1. non-crystalline Hf2Si2O5N2, reaction Si-N + H2 → Si-H + H-N of one molecule with one Si-N bond, at one 1.74 Å bond picked as typical, with the attacked Si bonded to 1 O and 3 N, and the leaving N to 2 Si and 1 Hf at angles of 91° and 138° to the bond: r2SCAN+rVV10 (remark: a learned potential made the glass) calculated supercell bandgap at the Γ point prior to insertion of the molecule 3.14 eV, calculated Γ-point band gap of the supercell in the pre-reaction complex 3.21 eV
2. wurtzite gallium(III) nitride, F_{N}–Sc_{Ga} complex, total magnetic moment 0 μB for q = +2 and 1 μB for q = +1: r²SCAN (remark: one charge is never the lowest (negative U); such values missed their lab check) E(q = +2, Req of q = +1) − E(q = +2, Req of q = +2) 1.43 eV